First-principles data

[B3LYP-D4/C-PCM with no outer waters] [La(C2H4O7P2)(H2O)5]- (solvent: water), distorted dodecahedral, singlet, ligand bound by 3 phosphoryl O, protonated at alcohol O; ligand, in any protonation state: 1-hydroxyethane-1,1-diphosphonate: bond length r(O-H) at the H bearing the most positive charge = 0.970 Å, zero-point vibrational energy (ZPVE) = 537.0 kJ mol⁻¹, number of atoms coordinated to La = 8
[rev-vdW-DF2//r2SCAN+rVV10] hydrogen-passivated germanium (110) surface, reaction SiHSiH3(g) + H* → SiH2(SiH3)* (insertion in a surface bond) at a surface Ge atom, 1.36 nm² supercell (remark: not checked against measurements; a structure isn't fully relaxed): overall reaction energy, from the separated reactants to the product = -2.86 eV
[r2SCAN-D4//ωB97X-D3(BJ)] reactant complex of the gas-phase reaction Ru(C2H5)Cp(CO)2 + SiF(OSiH3)3 → RuCpF(CO)2 + Si(OSiH3)3(CH2CH3), singlet; second reactant: a molecular model of a fluoride; surface modeled: silica (remark: not checked against measurements): H(298 K) − ΣH(free reactants, 298 K) = -24.9 kJ mol⁻¹
[one-shot HSE06 on r2SCAN+rVV10 orbitals and geometries] polar o-phase (Pca21) HfO2 (101) film with 6 layers of metal ions and vacuum on both sides, polar along c, F⁻ addition (positive face) paired with O-to-F exchange (negative face), 1 of each per cell, in-plane area 36 Å² (remark: not checked against measurements; the k-mesh can miss a band edge): Eea relative to the bulk conduction-band edge (positively polarised face) = 1.93 eV, bulk-based EA of the negatively polarized surface = 2.34 eV
[HSE06-D3(BJ)//r2SCAN+rVV10] otherwise H-covered Si(110), reaction PH2C(CH3)3(g) → PHC(CH3)3* + H* (dissociative adsorption) at two bonded surface atoms (bare Si and bare Si), 1.25 nm² cell (remark: r2SCAN+rVV10 missed its lab check on barriers): Ea (relative to the adsorbed state) = 0.86 eV, saddle-point energy relative to the separated reactants = -0.90 eV, reverse activation energy = 1.36 eV
[HSE06 on r2SCAN geometries] amorphous InGaZnO4, Ga atom (bonded to 4 O at 1.84 to 1.88 Å), defect-free, melt-quenched sample 6 (remark: such values missed their lab check; a learned potential made the glass): ⁷¹Ga C_Q = 17.0 MHz
[G0W0@r2SCAN + r2SCAN relaxation energies] B-tantala (C2/c), point defect Cu_Ta (remark: less sure for a partly filled d or f shell; the host's gap is unsure; a doubtful quasiparticle; not converged with the cell's size; not checked against measurements): transition level ε(4-/3-) measured from the VBM = 4.90 eV
[HSE06] wurtzite beryllia, point defect Ta_Be: Ta–O nearest-neighbour bond length for charge 0 = 1.94 Å, Ta dopant offset from the lattice site at q = 0 = 0.32 Å, Ta–O nearest-neighbour bond length for charge -1 = 2.01 Å, Ta dopant offset from the lattice site at q = -1 = 0.54 Å, Ta–O nearest-neighbour bond length for charge -3 = 2.00 Å, Ta dopant offset from the lattice site at q = -3 = 0.44 Å
[rev-vdW-DF2] clean Mo(110), ordered monolayer of the amine C6H7N (R-NH2 → RNH2*, R = phenyl), 3.58 molecules per square nanometre, with 1 in the computational cell (remark: this kind of calculation missed its lab check): monolayer thickness d between the uppermost atoms of the uncoated substrate and of the molecules, neglecting H = 4.1 Å
[rev-vdW-DF2//r2SCAN+rVV10] clean Co(0001), reaction Hacac → acac* + H* (by O-H scission; Hacac = acetylacetone (enol)), surface cell area 0.84 nm² (remark: r2SCAN+rVV10 missed its lab check on barriers): activation energy Ea referenced to the adsorbed state = 0.65 eV, ETS − E(separated reactants) = -0.36 eV
[transition-state theory on HSE06-D3(BJ)//r2SCAN+rVV10 (no better than guessing on published processes)] Cu2O(100) at a bridging OH coverage of 5.6 nm⁻² (a proxy for the native oxide on Cu) versus amorphous SiO2 at a surface OH coverage of 4.1 nm⁻², initial uptake of MoCl5 after the inhibitor bis(dimethylamino)dimethylsilane (100 Pa; a layer with a one-molecule gap in each cell wherever it stays), p_precursor = 10 Pa (remark: r2SCAN+rVV10 missed its lab check on sticking probabilities; first steps on ideal surfaces, not a film's selectivity; one patch of a glass that a learned potential made; the slab has a lower form; this approach missed its lab check on selectivity; uptake on oxidised Cu may be too high): log₁₀(r(oxidised Cu)/r(SiO2)), T = 250 °C = 5.3
[HSE06+rVV10 on r2SCAN+rVV10 geometries] one nickel atom on an unsupported 1H-phase MoS2 monolayer with one sulfur vacancy on the upper side (remark: the same calculation in r2SCAN+rVV10 missed its lab check): maximum binding energy over all sites, relative to the free atom (positive = bound) = 3.56 eV, energy at the top of the pass-through barrier, relative to the atom far from the sheet = 0.65 eV, lowest-energy-site energy with respect to an adatom on the pristine monolayer = -1.26 eV, energy relative to an adatom on the pristine sheet at the transition state for passing through = 2.96 eV